First-principles data

Compound & Space group & System & Method & Result \\
\hline
AuCu3-type YIn3 & - & biaxially strained by -1.5% in the (001) plane & PBEsol & density of states within about 0.2 eV of the Fermi level 0.448 states/eV per atom; Drude plasma energy (mean over directions) 6.451 eV; Drude plasma energy (in the basal plane) 6.570 eV; Drude plasma energy (along c) 6.205 eV; resistivity times mean free path, ρλ (mean over directions) 11.06 10⁻¹⁶ Ω m²; resistivity times mean free path, ρλ (in the basal plane) 10.66 10⁻¹⁶ Ω m² \\
rock-salt TaC & Fm-3m & - & PBEsol & density of states within about 0.2 eV of the Fermi level 0.314 states/eV per atom; mean Fermi velocity 9.614 10⁵ m/s \\